Task: estimate the rev-vdW-DF2 result for gaseous ZnC12H17NO, the monomer of Zn2(C10H12NO)2(Et)2 (C10H12NO has SMILES CC(C)N=c1cccccc1[O-]) (from the crystal with space group P-1, 1 formula unit per primitive cell).
Answer: net dipole moment 3.34 D

Q: What does HSE06 give for fluorine substituting for oxygen adjacent to an oxygen vacancy in monoclinic hafnium oxide [P2$_{1}$/c, #14] (most stable configuration of each charge state) (remark: the pair may not be bound; the supercell may bias an open shell's anisotropy; not checked against measurements)?
A: The shift of the defect formation energy on -1.5% hydrostatic volume change, q = +2, Fermi level pinned at the valence band maximum is -32 meV, the shift of the defect formation energy on +1.5% hydrostatic volume change, q = +2, Fermi level pinned at the valence band maximum is -3 meV, the formation energy at -2% (001) biaxial strain relative to the unstrained crystal, charge state +2, Fermi level at the valence band maximum is -206 meV, the formation energy at +2% (001) biaxial strain relative to the unstrained crystal, charge state +2, Fermi level at the valence band maximum is 25 meV, the strain-induced shift in formation energy for charge state q = +2 with E$_{F}$ at the valence band maximum, uniaxial stress along [100], ε = -1% is -72 meV and the strain-induced shift in formation energy for charge state q = +2 with E$_{F}$ at the valence band maximum, uniaxial stress along [100], ε = +1% is 62 meV.

Q: What does CCSD(T)//ωB97X-D3(BJ) give for the gas-phase electron-impact dissociative ionization WO$_{2}$F$_{2}$ + e⁻ → O⁺ + WOF$_{2}$ + 2e⁻ (remark: not checked against measurements)?
A: The thermochemical threshold at 0 K is 20.53 eV.

Task: estimate the CCSD(T)//ωB97X-D3(BJ) result for the gas-phase ligand-exchange reaction TiCl$_{4}$ + SiH$_{2}$Cl$_{2}$ → TiHCl$_{3}$ + SiHCl$_{3}$ (remark: not checked against measurements).
Answer: Δ$_{r}$H(298 K) 80.9 kJ/mol

Q: What does RPBE//rev-vdW-DF2 give for the reaction Ru(acac)3(g) + 3/2 H2(g) → Ru(s) + 6 C2H4(g) + 3 CO2(g) (acac: acetylacetonate) (remark: this method missed its lab check, putting depositions too far uphill)?
A: The electronic reaction energy ΔE$_{r}$ is 0.64 eV, the ΔG$_{rxn}$ (200 °C, each gas at 1 bar) is -4.63 eV, the ΔG$_{rxn}$ (300 °C, each gas at 1 bar) is -5.67 eV and the ΔG$_{rxn}$ (400 °C, each gas at 1 bar) is -6.69 eV.

Task: estimate the PBE0-D3(BJ)//ωB97X-D3(BJ) result for the gas-phase dissociation Rh(acac)(chd) → Rh(chd) + acac (acac: acetylacetonato, chd: 1,3-cyclohexadiene) (remark: not checked against measurements).
Answer: bond cleavage energy at 0 K 4.46 eV

Task: estimate the r²SCAN+rVV10 result for polar orthorhombic (Pca21) ZrO2 with In on 6.25% of the cation sites and compensating vacancies on 1.56% of the O sites ((001) film at 0% biaxial strain, one quasi-random Zr30In2O63 cell).
Answer: average volume per cation 34.05 Å3, ⟨δ$_{polar}$⟩ of the anions from fluorite sites 0.267 Å and mean of the two in-plane normal stresses (positive in tension) 0.0 GPa

Task: estimate the LAK on r²SCAN geometries result for an O vacancy holding one H (charge 0; as H on metal; the missing O was bonded to 2 In and 1 Zn; nearest metals In at 1.9 Å, In at 2.3 Å, Zn at 2.4 Å, In at 3.2 Å and Zn at 3.3 Å) in a-InGaZnO$_{4}$ at a low density of 5.53 g/cm³ (remark: not checked against measurements; a learned potential made the glass; this form is never the stable one in HSE06).
Answer: square root of the second central moment of the full EPR spectrum due to In, Ga and H hyperfine interactions 496.3 mT, second-moment width √M$_{2}$ of the full In, Ga and H ESR hyperfine envelope omitting the nucleus with the largest share of M$_{2}$ 27.1 mT and spin delocalization (participation ratio, fraction of the ~170-atom cell) 0.029

Task: estimate the r²SCAN-D4//ωB97X-D3(BJ) result for gaseous CF3OCHF2 (name: difluoromethyl trifluoromethyl ether) (remark: the ion is at best metastable).
Answer: ionization energy (adiabatic) 12.15 eV

Task: estimate the ωB97M-V without VV10//ωB97X-D3(BJ) result for gaseous MoCl(PMe3) (name: chloro(trimethylphosphine)molybdenum) (remark: not checked against measurements).
Answer: orientationally averaged static electronic polarizability 19.4 Å3

Q: What does r²SCAN+rVV10 give for Ga-doped, O-deficient tetragonal ZrO$_{2}$ (P42/nmc) with Ga on 6.25% of cation sites and compensating vacancies on 1.56% of O sites (coherent with the (001) plane of the polar phase at 0% biaxial strain, in its own most stable orientation, one SQS supercell (Zr$_{30}$Ga$_{2}$O$_{63}$)) (remark: not checked against measurements)?
A: The theoretical energy gap (counting any defect levels) is 4.29 eV.

Task: estimate the r²SCAN+rVV10 result for SiCl$_{4}$ on an a-Si$_{3}$N$_{4}$ slab with 4.3 NH$_{2}$ and 4.3 NH per nm² (0.86 intact molecules per nm²) (remark: one small patch, and a learned potential made the glass; the surface is metastable, as it has a lower form; a bond of the surface opens).
Answer: Bader charge on the adsorbate (net, positive for electron loss) -0.08 e and vacuum-level change caused by the adsorbate 1.58 eV